DFT results

When In3GaN4 (space group Cm) is calculated with HSE06 with spin-orbit coupling where it matters, averaged at 300 K, over all directions, the average hole effective mass (HSE06) is 1.25 m_0.